1. Ba$_2$O$_5$Sc$_2$ (Pbam, No. 55), pressurized to 8 GPa: RS-DDH calculated lowest direct bandgap 4.954 eV, median energy of optical excitations 10.78 eV
2. C$_2$Mn$_3$Zn (P6$_3$/mmc, No. 194), AFM, alternating (11$\bar{2}$0) planes: DFT-HSE06 density of states within about 0.4 eV of the Fermi energy 0.230 states/eV per atom, largest atomic spin magnetic moment 3.345 μ_B, energy difference ΔE with respect to the ferromagnetically initialised state -43.56 meV per Mn atom
3. Zr4W (I4/m): GAM (remark: without LO-TO splitting) highest-frequency Γ mode without LO–TO splitting 204 1/cm
4. SrCuBi (P-6m2): rSCAN (remark: doubtful: it includes the strain energy of another functional's geometry) formation enthalpy -0.60 eV atom⁻¹